{"compound": "the aqueous cleavage of the Si-O bond of Si-OH at a corner of the cube Si8O12, whose other corners bear H (a cluster model of SiO2) by H3PO4", "system": "3 further explicit waters, etchant at 1 mol/L, associative path", "method": "ωB97M-V/SMD//B3LYP-D4", "remark": "this method missed its lab check", "electronic energy of the reactant complex relative to the separated reactants [kJ/mol]": -50.7, "electronic energy of the first transition state relative to the separated reactants (Si-O forms) [kJ/mol]": -14.8, "electronic energy of the first intermediate relative to the separated reactants (adduct) [kJ/mol]": -18.6, "electronic energy of the second intermediate relative to the separated reactants (adduct) [kJ/mol]": -3.4, "electronic energy of the third transition state relative to the separated reactants (Si-O breaks) [kJ/mol]": 3.1, "electronic energy of the product complex relative to the separated reactants [kJ/mol]": -48.4}
{"compound": "t-Hf0.5Zr0.5O2 (001) slab in vacuum (P42/nmc, 8 cation layers)", "system": "indexed using lattice parameters 3.6, 3.6 and 5.2 Å, alternating planes of hafnium and zirconium, uptake of 2 H2O per 26 Å² cell on each face", "method": "one-shot HSE06 on r2SCAN+rVV10 orbitals and geometries", "remark": "the same calculation in r2SCAN+rVV10 missed its lab check; it may have no barrier to the lower form; only metastable", "surface energy (mean of both faces, relative to the crystal and free H2O at 0 K) [J/m2]": 0.1, "energy change from the bare film (per H2O taken up, negative if favorable) [eV]": -0.941}